Simulation summary

r2SCAN+rVV10 run on L12 Ti₃Au finished: formation energy per atom = -0.3 eV per atom
DFT (PBEsol) run on CoAlF₆ (space group R-3, rhombohedral) finished: formation energy per atom = -2.6 eV per atom